## the second transition state in the aqueous cleavage of the Si-Si bond of SiHF-Si on an edge of a ten-atom cage cut from silicon and capped with H, as on a (100) face (a cluster model of silicon) by HF with H3O⁺, 3 further explicit waters, etchant at 1 mol/L, its parts already together, associative path; at this point: Si-Si breaks and 2 H transfers
B3LYP-D4/C-PCM results
distance between the central Si and the leaving Si: 3.467 Å
magnitude of the imaginary vibrational frequency: 351 cm-1

## reaction MeCpH* → (MeCp)* + H* on Si-terminated HfSi(210) (axes b < c < a), MeCpH: 1-methylcyclopentadiene
harmonic transition-state theory on RPBE//rev-vdW-DF2 results
remark: the saddle is mainly another motion than the bond's breaking
log10 kb (s⁻¹ per site, unit coverages) at 300 °C: 2.8
log10 of the reactive uptake coefficient per gas-surface collision at T = 300 °C: -9.9

## isolated slab with 8 metal-atom layers built from bulk ferroelectric Pca21 ZrO2 in the (101) orientation, P ∥ c, 1 O²⁻ per 37 Å² moved from the −P face to the +P face
HSE06 on r2SCAN+rVV10 geometries results
remark: not checked against measurements; the bare film is only metastable
shift in bulk-based ionization potential from the bare-slab value (averaged over both surfaces): -0.72 eV

## the second transition state in the aqueous oxidation of the Si-Si bond of Si(SiH3)2F-SiH3 (a cluster model of silicon) by H2O2 with HF, 3 further explicit waters, etchant at 1 mol/L, its parts already together, multistep oxidation; at this point: Si-O forms, Si-Si breaks, O-O breaks and 3 H transfers
B3LYP-D4/C-PCM results
distance between the central Si and the leaving Si: 2.420 Å
magnitude of the imaginary vibrational frequency: 456 cm-1

## A-lanthana, Cu(La) defect, μ_tot(q = -1) = 1 μB, μ_tot(q = -2) = 0 μB
r2SCAN + one-dimensional multiphonon theory with HSE06 coupling results
remark: it has rearranged away from the named sites; one vibration describes it poorly; the host also self-traps holes; from an extrapolated curve; other routes probably dominate; near or past the s-wave limit, so it only shows fast capture; depends on where the coupling is taken; such values missed their lab check badly, and real capture can be far faster
σp (direct multiphonon, 300 K, q = -2): 5e-13 cm²

## ZrSi2 (zirconium disilicide) in Cmcm, orthorhombic, free-standing (001) slab, 1.1 nm thick,, conduction along [100] at 300 K, 6 atomic planes thick
PBEsol on rescaled r2SCAN geometries results
remark: not checked against measurements
ballistic conductance per unit width: 4.83 G₀/nm
area-normalized ballistic conductance: 0.343 ×10¹⁵ S/m²
ballistic conductance per unit area relative to bulk: 1.01
fraction of bulk conductivity at the same constant scattering time: 0.846

## zircon-type hafnium silicate, (F(O) + N(O)) complex, charge -1, spin 1/2, about Cs symmetry, nucleus: O with 1 Si at 1.65 Å and 2 Hf at 2.08 to 2.25 Å, 1.65 Å from the atom with the most spin, mean of 2 alike
r2SCAN on HSE06 geometries results
remark: this charge is never the stable one; the sign means little, as η is near 1
CQ(¹⁷O): 2.53 MHz

## a-InGaZnO (In:Ga:Zn = 1:3:6), Ga atom (bonded to 4 O; 3.26 Å from the defect) at interstitial H (charge +1; as a hydroxyl; nearest metals Ga at 2.4 Å, Zn at 2.6 Å, Zn at 2.6 Å, Ga at 2.8 Å and Zn at 3.1 Å)
LAK on r2SCAN geometries results
remark: such values missed their lab check; a learned potential made the glass
⁷¹Ga quadrupole coupling C_Q (eQV_zz/h): 13.2 MHz

## amorphous GaZnO_x (Ga/Zn = 5/1), Zn atom (neighbours O at 1.89, 1.95, 2.03 and 2.08 Å; nearest metal Ga at 2.99 Å; 3.84 Å from the defect) at interstitial H (charge +1; as a hydroxyl; nearest metals Ga at 2.3 Å, Zn at 2.3 Å, Ga at 2.7 Å, Ga at 3.0 Å and Ga at 3.6 Å)
r2SCAN results
remark: not checked against measurements; a learned potential made the glass; without the cell's charged background, about 0.2 eV higher per unit of positive charge; with the core hole its sign may differ
initial-state zinc 1s core-electron binding energy minus its mean value in the film without defects: -0.10 eV
ΔEB(Zn 1s, initial state) with respect to the same site in the defect-free cell: -0.54 eV

## Ge(110) with a monolayer of H (one on each outermost Ge atom), etch step (*Ge)(*GeH)2Ge• + CH2F2(g) → (*Ge)(*GeH)2GeF + CH2F(g) (the dangling bond taking F from CH2F2), 1.36 nm² slab model
rev-vdW-DF2//r2SCAN+rVV10 results
remark: not checked against measurements
adsorption energy E_ads before reaction (negative = exothermic): -0.18 eV
ΣE(isolated products) − ΣE(isolated reactants): 0.46 eV
energy of the adsorbed products relative to the separated reactants: 0.34 eV
desorption energy of the gas-phase product: 0.11 eV

## wurtzite gallium nitride in P63mc, hexagonal, Na(Ga) defect, charge -1, Cs but nearly C3v symmetry, local vibrational mode: the 4th highest of 8, mostly of atoms other than the defect's Na
r2SCAN results
remark: a nearby empty level may soften the modes too much; may lie within the host's longitudinal optical band
harmonic vibrational frequency: 750 cm-1

## cubic diamond (carbon), Os(C) defect, charge +1, spin 1/2, about D2d symmetry, nucleus: Os with 12 C at 1.83 to 2.59 Å, part of the defect and with the most spin
DD-PBE0 on HSE06 geometries results
site spin magnetisation (Voronoi-cell integration): 0.707 electrons

## beta-silicon nitride, (Hf(Si) + Hf(Si)) complex, charge 0, atom: Hf with 5 N at 1.98 to 2.87 Å, part of the defect
PBEsol ΔSCF on r2SCAN geometries results
remark: such values missed their lab check, which had only other elements; the frozen core may make Hf's shifts 10 to 20% too large
Hf 4f core-level binding energy shift relative to substitutional Hf on the Si site in charge state 0: -0.03 eV

## amorphous InGaO_x (In/Ga = 1/2), O atom (bonded to 1 In and 2 Ga at 1.89 to 2.11 Å) (the lower in coupling of 2 such), defect-free, melt-quenched sample 5
LAK on r2SCAN geometries results
remark: such values missed their lab check; a learned potential made the glass
¹⁷O quadrupolar coupling constant C_Q: 3.34 MHz

## gas-phase dissociative ionization e⁻ + Pd(OH)(hfac) → Pd(hfac) + OH⁺ + 2 e⁻, hfac: hexafluoroacetylacetonato
PBE0-D3(BJ)//ωB97X-D3(BJ) results
remark: not checked against measurements
thermodynamic threshold (T = 0 K): 15.25 eV

## hydroxylated m-HfO2(001) at a bridging OH coverage of 7.6 nm⁻², O atom (bonded to H and C; accepting an H bond from O, donating an H bond to O) of intact adsorbed hexafluoroacetylacetone (enol), θ = 0.95 nm⁻²
HSE06 ΔSCF on r2SCAN+rVV10 geometries results
remark: not checked against measurements; at best metastable, as a reacted form is lower
O 1s CLS relative to the O bonded to H and C in gas-phase hexafluoroacetylacetone (Hhfac): -1.80 eV